DFT results

[r²SCAN-D4//ωB97X-D3(BJ)] the reactant complex of the gas-phase abstraction Ru(cod)(CO)3 + O → Ru(cyclo[CH2CH2CHCHCH2CHCHCH])(CO)3 + OH, triplet; cod: 1,5-cyclooctadiene (remark: not checked against measurements): H(298 K) − ΣH(free reactants, 298 K) = -143.8 kJ/mol